First-principles data

| crystal | functional | remark | conduction offset (film less substrate) [eV] |
|---|---|---|---|
| P21/m HfS3(001) on Fd-3m Bi2Sn2O7(110) | r2SCAN+rVV10 with HSE06 band edges | - | -1.52 |
| hexagonal tungsten disulfide (0001)/rhombohedral GST124(0001) | r2SCAN+rVV10 with HSE06 band edges | this method missed its lab check | 0.49 |
| tetragonal bismuth oxyselenide (103)/tetragonal Cs2HgO2(101) | r2SCAN+rVV10 with HSE06 band edges | - | -0.94 |
| R-3m KBiS2(10-14) on Fd-3m Ge(110) | r2SCAN+rVV10 with HSE06 band edges | this method missed its lab check | -0.35 |
| orthorhombic bismuth indate (100)/cubic gallium arsenide (110) | r2SCAN+rVV10 with HSE06 band edges | this method missed its lab check | 0.43 |
| orthorhombic indium phosphate (011)/cubic lead telluride (100) | r2SCAN+rVV10 with HSE06 band edges | this method missed its lab check | 1.17 |
| tetragonal bismuth oxyselenide (103)/cubic gallium phosphide (110) | r2SCAN+rVV10 with HSE06 band edges | this method missed its lab check | -1.56 |
| tetragonal calcium peroxide (001)/orthorhombic dicalcium silicate (100) | r2SCAN+rVV10 with HSE06 band edges | this method missed its lab check | -0.49 |